Simulation summary

According to r²SCAN with half a core hole, an O atom (neighbours Zn at 1.94 Å (which has 4 O), Zn at 1.97 Å (4 O), Zn at 2.00 Å (4 O), In at 2.19 Å (4 O); 3.15 Å from the defect) at an O vacancy (charge 0; the missing O was bonded to 1 In and 3 Zn; nearest metals Zn at 1.6 Å, In at 1.6 Å, Zn at 2.2 Å, Zn at 2.8 Å and In at 3.3 Å) in amorphous In-Zn oxide (In:Zn = 1:2) (1 eV broadening, energy scale calibrated to ZnO's measured peak) (remark: such values missed their lab check; a learned potential made the glass; it may ionize in a larger cell) has an O K-edge onset energy (σ = 0.25 Mb) of 531.61 eV, an O K-edge XAS centroid (528–548 eV) of 538.67 eV, an oxygen K-edge absorption peak energy (1st of 3 peaks) of 534.4 eV, an O K-edge NEXAFS peak energy (2nd peak out of 3) of 536.9 eV and a hν at O K-edge XAS peak 3 of 3 of 538.4 eV.
At the r²SCAN with a full core hole level, an O atom (neighbours Ga at 1.85 Å (which has 4 O), Zn at 1.94 Å (4 O), Zn at 2.00 Å (4 O)) in amorphous InGaZnO4 of low density (4.75 g/cm³) (defect-free, quenched sample 5, rearranged to a lower form, 1 eV broadening, energy scale calibrated to ZnO's measured peak) (remark: such values missed their lab check; a learned potential made the glass) shows an O K-edge onset energy (σ = 0.25 Mb) of 531.61 eV, an O K-edge XAS centroid (528–548 eV) of 538.50 eV, an oxygen K-edge absorption peak energy (1st of 4 peaks) of 533.3 eV, an O K-edge NEXAFS peak energy (2nd peak out of 4) of 536.2 eV, a hν at O K-edge XAS peak 3 of 4 of 541.7 eV and an O K-edge XANES peak energy (peak 4 of 4) of 545.7 eV.
At the LAK with a full core hole on r²SCAN geometries level, an O atom (neighbours Ga at 1.89 Å (which has 4 O), Ga at 1.92 Å (4 O), Ga at 1.94 Å (4 O)) in In-Ga-O in the amorphous phase (In:Ga at. ratio 1:5) (defect-free, melt-quenched sample 4, broadened by 1 eV, energy scale aligned to the experimental peak of ZnO) (remark: such values missed their lab check; a learned potential made the glass) shows an O K-edge onset energy (σ = 0.25 Mb) of 533.19 eV, an O K-edge XAS centroid (528–548 eV) of 538.72 eV, an oxygen K-edge absorption peak energy (1st of 3 peaks) of 534.5 eV, an O K-edge NEXAFS peak energy (2nd peak out of 3) of 538.8 eV and a hν at O K-edge XAS peak 3 of 3 of 546.9 eV.
At the r²SCAN with a full core hole level, an O atom (neighbours In at 2.14 Å (which has 5 O), In at 2.15 Å (5 O), In at 2.26 Å (6 O), In at 2.40 Å (5 O); 2.37 Å from the defect) at an O vacancy (charge +2; the missing O was bonded to 4 In; nearest metals In at 2.1 Å, In at 2.2 Å, In at 2.5 Å, In at 2.6 Å and Zn at 3.4 Å) in a-InGaZnO (In:Ga:Zn = 10:1:1) (spectral broadening 1 eV, measured ZnO peak used as the energy calibration standard) (remark: such values missed their lab check; a learned potential made the glass) shows an O K-edge onset energy (σ = 0.25 Mb) of 531.03 eV, an O K-edge XAS centroid (528–548 eV) of 538.15 eV, an oxygen K-edge absorption peak energy (1st of 3 peaks) of 533.0 eV, an O K-edge NEXAFS peak energy (2nd peak out of 3) of 538.7 eV and a hν at O K-edge XAS peak 3 of 3 of 543.8 eV.
According to LAK with a full core hole on r²SCAN geometries, an O atom (neighbours Ga at 1.84 Å (which has 4 O), In at 2.03 Å (4 O), In at 2.23 Å (4 O); 3.54 Å from the defect) at an O vacancy (charge 0; the missing O was bonded to 1 In and 2 Ga; nearest metals In at 1.6 Å, Ga at 1.7 Å, Ga at 2.4 Å, Ga at 3.2 Å and Ga at 3.7 Å) in In-Ga-O in the amorphous phase (In:Ga at. ratio 1:2) (spectral broadening 1 eV, measured ZnO peak used as the energy calibration standard) (remark: such values missed their lab check; a learned potential made the glass) has an O K-edge onset energy (σ = 0.25 Mb) of 530.95 eV, an O K-edge XAS centroid (528–548 eV) of 538.26 eV, an oxygen K-edge absorption peak energy (1st of 4 peaks) of 533.7 eV, an O K-edge NEXAFS peak energy (2nd peak out of 4) of 536.6 eV, a hν at O K-edge XAS peak 3 of 4 of 537.9 eV and an O K-edge XANES peak energy (peak 4 of 4) of 540.0 eV.
According to r²SCAN with a full core hole, an O atom (neighbours Zn at 1.92 Å (which has 4 O), In at 2.05 Å (5 O), In at 2.12 Å (5 O); 2.47 Å from the defect) at an O vacancy (charge +2; the missing O was bonded to 3 In; nearest metals In at 2.2 Å, In at 2.4 Å, In at 2.7 Å, Zn at 2.9 Å and In at 3.4 Å) in In-Zn-O in the amorphous phase (In:Zn at. ratio 5:1) (spectral broadening 1 eV, measured ZnO peak used as the energy calibration standard) (remark: such values missed their lab check; a learned potential made the glass) has an O K-edge onset energy (σ = 0.25 Mb) of 531.06 eV, an O K-edge XAS centroid (528–548 eV) of 538.47 eV, an oxygen K-edge absorption peak energy (1st of 3 peaks) of 534.0 eV, an O K-edge NEXAFS peak energy (2nd peak out of 3) of 542.3 eV and a hν at O K-edge XAS peak 3 of 3 of 544.6 eV.
According to r²SCAN with a full core hole, an O atom (neighbours Ga at 1.93 Å (which has 3 O), In at 2.06 Å (5 O), In at 2.08 Å (4 O); 2.99 Å from the defect) at an O vacancy (charge 0; the missing O was bonded to 1 In, 1 Ga and 1 Zn; nearest metals Ga at 1.7 Å, Zn at 1.8 Å, Zn at 2.6 Å, In at 2.9 Å and Ga at 3.7 Å) in a-InGaZnO (In:Ga:Zn = 2:1:2) (spectral broadening 1 eV, measured ZnO peak used as the energy calibration standard) (remark: such values missed their lab check; a learned potential made the glass) has an O K-edge onset energy (σ = 0.25 Mb) of 531.15 eV, an O K-edge XAS centroid (528–548 eV) of 538.27 eV, an oxygen K-edge absorption peak energy (1st of 2 peaks) of 534.7 eV and an O K-edge NEXAFS peak energy (2nd peak out of 2) of 539.0 eV.
According to r²SCAN with half a core hole, an O atom (neighbours In at 2.12 Å (which has 5 O), In at 2.13 Å (5 O), Ga at 2.20 Å (5 O), In at 2.38 Å (6 O); 2.22 Å from the defect) at an O vacancy (charge +2; the missing O was bonded to 4 In; nearest metals In at 2.2 Å, In at 2.3 Å, In at 2.3 Å, In at 2.5 Å and In at 3.6 Å) in amorphous In-Ga oxide (In:Ga = 2:1) (1 eV broadening, energy scale calibrated to ZnO's measured peak) (remark: such values missed their lab check; a learned potential made the glass) has an O K-edge onset energy (σ = 0.25 Mb) of 531.16 eV, an O K-edge XAS centroid (528–548 eV) of 538.17 eV, an oxygen K-edge absorption peak energy (1st of 3 peaks) of 534.5 eV, an O K-edge NEXAFS peak energy (2nd peak out of 3) of 538.1 eV and a hν at O K-edge XAS peak 3 of 3 of 543.8 eV.